Calculated properties

Compound; Symmetry; Case; Functional; Remark; Result
rock-salt ZrN; #225; Pd as a dilute alloying solute; r²SCAN; it replaces Zr; "heat of solution at saturation 1.71 eV; change of volume 2.8 Å³ per solute atom"
wadeite (K2ZrSi3O9); -; electrons as charge carriers; r²SCAN + SOC; -; highest power factor over relaxation time (with a coefficient of at least 100 microvolt per K, 300 K) 3.0 ×10¹⁰ W/(m K² s)
orthorhombic Ir1 Ti2 Zn1; #63; 193Ir Mössbauer spectrum; r²SCAN; -; "quadrupole splitting (Ir) -1.06 mm/s; field gradient Vzz (Ir) -6.74 ×10²¹ V/m²; field gradient's asymmetry (Ir) 0.33"
VCo2Ir; P4/mmm; -; r²SCAN; -; "field gradient Vzz (Ir) -8.36 ×10²¹ V/m²; field gradient's asymmetry (Ir) 0.00; quadrupole coupling size (Ir) 165 MHz; highest NQR line (Ir) 82.5 MHz"
F-43m BAs(110) on P-3m1 BaMg2Bi2(0001); -; -; r²SCAN+rVV10 with HSE06 band edges; this method missed its lab check; valence offset (film less substrate) -0.61 eV
SrCo2AsP; I4mm; -; r²SCAN; -; "spin wave stiffness 614 meV Å²; exchange stiffness 3.3 pJ/m"
hexagonal B1 Ir3 Mg3 Ni2; #189; 193Ir Mössbauer spectrum; r²SCAN; -; "quadrupole splitting (Ir) 1.32 mm/s; field gradient Vzz (Ir) 7.60 ×10²¹ V/m²; field gradient's asymmetry (Ir) 0.90"
tetragonal Al4 Au1 Co3; #123; 197Au Mössbauer spectrum; r²SCAN; -; "quadrupole splitting (Au) 0.60 mm/s; field gradient Vzz (Au) 5.63 ×10²¹ V/m²; field gradient's asymmetry (Au) 0.00"
Ba2CaWO6; I4/m; La on Ba's site, in the growth that favours it most; r²SCAN with HSE06 band edges; further charges may be stable; "formation energy with Fermi level at valence band top (charge +1) -3.02 eV; formation energy with Fermi level at valence band top (charge 0) 0.71 eV"
monoclinic Au1 Mn1 Te2; #11; -; r²SCAN+rVV10; -; "field gradient Vzz (Au) -34.0 ×10²¹ V/m²; field gradient's asymmetry (Au) 0.20"
Ba2AuIn3Sn4; P-4m2; -; r²SCAN; -; "field gradient Vzz (Au) -5.28 ×10²¹ V/m²; field gradient's asymmetry (Au) 0.00"
Hf(0001) (P6_3/mmc) on a SiO2(10-10) (P3_221) substrate; -; -; r²SCAN+rVV10; this method failed a lab check: work of separation; work of separation 3.02 J/m²